DFT results

At the HSE06 level, N on O's site in amorphous InGaZnO4 of low density (5.53 g/cm³) (at an O site originally bonded to Ga at 1.83 Å, Zn at 1.98 Å, In at 2.16 Å, Zn at 2.49 Å) (remark: a learned potential made the glass; not checked against measurements, and a related check on crystals missed; a single hole may be bound too weakly; one site in one model) shows an effective correlation energy U of 0.74 eV.

According to TASK, an interstitial H defect in the near-interface region of model 2 of the SiO<sub>2</sub>/Si(001) stack (7.3 Å on the Si side of interface 1, coordinated by 2 Si at charge +1 and by 1 Si at charge -1) (remark: one site in one model; its depth differs with its charge; the same calculation in HSE06 missed its lab check) has an effective correlation energy U (charge 0) of -0.15 eV.

According to r2SCAN, the H interstitial at SiO<sub>2</sub>/4H-SiC interfaces on the two polar faces (4.1 Å into the amorphous SiO2 from interface 2, the C face, (000-1), of 4H-SiC against SiO2, bonded to 1 O at charge +1, bonded to 1 Si at charge -1) (remark: one site in one model; the same calculation in HSE06 missed its lab check) has an effective correlation energy U (charge 0) of -0.82 eV.

At the r2SCAN level, substitutional N at the O site in a-InGaZnO with In:Ga:Zn = 4:2:3 (where the removed O had bonds to Ga (1.88 Å), Zn (2.05 and 2.06 Å) and In (2.41 Å)) (remark: a learned potential made the glass; not checked against measurements, and a related check on crystals missed; a single hole may be bound too weakly; one site in one model) shows an effective correlation energy U of -0.10 eV.

At the r2SCAN level, an As-vacancy defect near the Al<sub>2</sub>O<sub>3</sub>–In<sub>0.5</sub>Ga<sub>0.5</sub>As(001) (cation-terminated) interface (In<sub>0.5</sub>Ga<sub>0.5</sub>As side of interface 2 between the lower cation-terminated In<sub>0.5</sub>Ga<sub>0.5</sub>As(001) surface and Al<sub>2</sub>O<sub>3</sub>, depth 4.8 Å, site bonded to 2 Ga and 2 In) (remark: one site in one model; includes a wider rearrangement of the stack; the same calculation in HSE06 missed its lab check) shows an effective correlation energy U (charge -1) of 0.61 eV.

At the DD-PBE0 level, the N-for-O substitution in amorphous In-Zn oxide with 2 In to every 1 Zn (on a fourfold-coordinated O site with Zn (1.94, 2.03 Å) and In (2.19, 2.20 Å) neighbors in the defect-free host) (remark: a learned potential made the glass; not checked against measurements, and a related check on crystals missed; a single hole may be bound too weakly; one site in one model) shows an effective correlation energy U of -0.14 eV.

According to HSE06, substitutional N at the O site in a-InGaZnO with In:Ga:Zn = 2:3:1 (on a threefold-coordinated O site with Ga (1.85, 2.02 Å) and In (2.09 Å) neighbors in the pristine host) (remark: a learned potential made the glass; not checked against measurements, and a related check on crystals missed; a single hole may be bound too weakly; one site in one model; includes a lasting rearrangement of the glass) has an effective correlation energy U of -0.33 eV.

At the HISS level, substitutional N at the O site in a-InGaZnO with In:Ga:Zn = 5:1:3 (O site, d(O–In) = 2.07, 2.23, 2.34 Å and d(O–Zn) = 2.15 Å in the defect-free structure) (remark: a learned potential made the glass; not checked against measurements, and a related check on crystals missed; a single hole may be bound too weakly; one site in one model; may include the glass's own relaxation) shows an effective correlation energy U of 0.93 eV.

According to HISS, substitutional N at the O site in a-InGaZnO with In:Ga:Zn = 3:2:1 (where the removed O had bonds to Ga (1.91 Å), In (2.17 and 2.21 Å) and Zn (2.24 Å)) (remark: a learned potential made the glass; not checked against measurements, and a related check on crystals missed; a single hole may be bound too weakly; one site in one model) has an effective correlation energy U of 0.26 eV.

At the HSE06 level, Si dangling bond (Ge, O, Si back bonds) near the interface in HfO<sub>2</sub>/SiO<sub>2</sub>/Si<sub>0.5</sub>Ge<sub>0.5</sub>(001) strained to match Si (in Si<sub>0.5</sub>Ge<sub>0.5</sub>, 0.4 Å from interface 4 (lower (001) face of Si<sub>0.5</sub>Ge<sub>0.5</sub>, against SiO<sub>2</sub>)) (remark: one site in one model; this method failed its lab check on Si and SiC) shows an effective correlation energy U (charge 0) of 0.68 eV.

At the TASK level, oxygen vacancy (V_O) close to the interface between amorphous Hf<sub>0.5</sub>Zr<sub>0.5</sub>O<sub>2</sub> and amorphous SiO<sub>2</sub> (interface 1, depth 5.6 Å into a-Hf<sub>0.5</sub>Zr<sub>0.5</sub>O<sub>2</sub>, 3 zirconium neighbors) (remark: one site in one model; not converged with the cell's size; a lower structure may be missing; the same calculation in HSE06 missed its lab check) shows an effective correlation energy U (charge +1) of 0.19 eV.

At the HSE06 level, a Si vacancy near the interface of pseudomorphic Si0.5Ge0.5 on Si(001) (4.9 Å into the Si0.5Ge0.5 from interface 1, at a site bonded to 2 Ge + 2 Si) (remark: one site in one model; this method missed its lab check) shows an effective correlation energy U (charge -1) of 0.24 eV.

At the DD-PBE0 level, substitutional N at the O site in a-InGaZnO with In:Ga:Zn = 1:2:1 (site-averaged value) (remark: a learned potential made the glass; not checked against measurements, and a related check on crystals missed; a single hole may be bound too weakly) shows an effective correlation energy U of 0.13 eV.

At the r2SCAN level, substitutional N at the O site in a-InGaZnO with In:Ga:Zn = 10:1:1 (parent site O, CN = 4: Zn (2.03 Å), In (2.13, 2.16, 2.37 Å)) (remark: a learned potential made the glass; not checked against measurements, and a related check on crystals missed; a single hole may be bound too weakly; one site in one model; includes a lasting rearrangement of the glass) shows an effective correlation energy U of -0.16 eV.

According to r2SCAN, interstitial O in amorphous Ga-Zn oxide (Ga:Zn = 5:1) (at a site where it rests at charge 0 as a peroxide ion, with O bonded to Ga at 1.90 Å, and O bonded to Ga at 1.92 Å, Ga at 2.01 Å) (remark: a learned potential made the glass; not checked against measurements, and a related check on crystals missed; a single hole may be bound too weakly; one site in one model) has an effective correlation energy U of -0.19 eV.

According to DD-PBE0, N on O's site in amorphous In-Ga-Zn oxide (In:Ga:Zn = 1:1:2) (at an O site originally bonded to Ga at 1.79 Å, Ga at 1.85 Å, Zn at 1.94 Å) (remark: a learned potential made the glass; not checked against measurements, and a related check on crystals missed; a single hole may be bound too weakly; one site in one model) has an effective correlation energy U of -0.39 eV.